Simulation summary

compound & symmetry & case & theory & remark & result & experimental value \\
\hline
SrCF & No. 12 & - & DFT-HSE06 & - & atomic volume 17.9 Å^3/atom & - \\
Ti5Rh3 & P4/mmm & - & DFT-PBEsol & - & atomic volume 14.7 Å^3/atom & - \\
CrP$_{2}$Se$_{6}$ & No. 146 & - & r2SCAN+rVV10 & - & E$_{form}$ -0.28 eV/atom & - \\
SnCu$_{8}$ & No. 139 & - & DFT-HSE06 & - & density of states within about 0.2 eV of the Fermi energy 0.218 states/eV per atom & - \\
BiHfMg & No. 129 & - & DFT-HSE06 & doubtful: it includes the strain energy of another functional's geometry & E$_{form}$ -0.33 eV/atom & - \\
Ca$_{5}$B$_{3}$O$_{9}$F & No. 8 & shear strain of +2.25% between the [100] and [010] directions & DFT-r2SCAN & - & average nearest-neighbour interatomic distance 1.690 Å; d$_{min}$(F–first shell) 2.365 Å; longest F–neighbour distance in the first coordination sphere 2.458 Å & - \\
Sc$_{2}$CaO$_{4}$ & No. 62 & uniaxially strained by +3% along [010] & DFT-PBEsol & - & CBM effective mass 0.98 m_e & - \\
In$_{2}$Si$_{2}$S$_{5}$O & No. 8 & - & DD-r2SCANH & - & theoretical band gap E$_{g}$ 2.35 eV & - \\
AgBr & No. 186 & at 3 gigapascals & DFT-PBEsol & - & theoretical band gap E$_{g}$ 0.84 eV & AgBr (Fm-3m) at ambient pressure: band gap = 2.81 eV \\
Mo$_{3}$V$_{2}$Nb$_{4}$ & No. 164 & (0001)-plane biaxial strain: +2% & DFT-r2SCAN & - & lattice constant a 4.618 Å; lattice constant c 8.004 Å; ρ$_{calc}$ 8.553 g/cm3; average nearest-neighbour interatomic distance 2.624 Å; d$_{min}$(Nb–first shell) 2.637 Å; longest Nb–neighbour distance in the first coordination sphere 2.837 Å & - \\
LaZn2GeC & Cmcm & - & DFT-r2SCAN & - & atomic volume 17.5 Å^3/atom & - \\
Cu$_{5}$AgNi$_{2}$ & No. 25 & -3% strain along [100], no Poisson relaxation & DFT-HSE06 & - & theoretical band gap E$_{g}$ 0.00 eV & - \\